Ta [#229], vacancy-assisted diffusion of substitutional Si on Ta sites, path: the lowest for long-range travel by DFT (PBEsol) => barrier height for migration 0.82 eV
HfCp2Cl2 adsorbed on amorphous SiO2 with 2.1 OSiMe3 and 2.1 OH per nm², coverage 0.69 per nm², intact by r²SCAN+rVV10 (remark: one small patch, and a learned potential made the glass; the surface is metastable, as it has a lower form) => surface deformation energy 0.32 eV, deformation energy of the adsorbate 0.03 eV, interaction energy between the distorted adsorbate and distorted surface -1.29 eV, non-local van der Waals contribution to the adsorption energy -0.63 eV
ZnInGaO4 [R3m], Ti on In's site by r²SCAN with HSE06 band edges + a polaron self-interaction correction (remark: this method missed its lab check on levels) => zero-phonon line (ZPL) for hole capture at q = 0 2.82 eV, E_rel (h⁺ capture at q = 0) 0.75 eV, average vibrational quantum for hole capture by a center of charge 0 64 meV, lower-bound Huang-Rhys factor for capture of a hole by the defect with charge 0 11.7, classical hole capture barrier from the configuration coordinate diagram (initial charge 0) 1.42 eV, 300 K emission peak width (FWHM) for capture of a VBM hole by the 0 charge state 0.56 eV
diamond cubic Si [Fd-3m], Se on Si's site, charge +1, spin 1/2, about Td symmetry, nucleus: Si with 4 Si at 2.35 to 2.36 Å, 3.86 Å from the atom with the most spin, mean of 12 alike by PBEsol on HSE06 geometries (remark: the isotropic part lacks core polarization) => Fermi-contact hyperfine coupling a for silicon-29 -2.81 MHz, silicon-29 dipolar hyperfine coupling constant (A∥ − A_iso)/2 -0.45 MHz